First-principles data

## V_O with added N near the a-HfO2/a-In3GaZn2O8 interface, 0.5 Å into the amorphous In3GaZn2O8 from interface 1
HSE06 results
remark: one site in one model; a metastable level; the glass itself may hold the carrier; includes a wider rearrangement of the stack; this method missed its lab check
ε(+3/+2) − E_VBM, a-In3GaZn2O8: 1.65 eV
ε(+2/+1) − E_VBM, a-In3GaZn2O8: 1.54 eV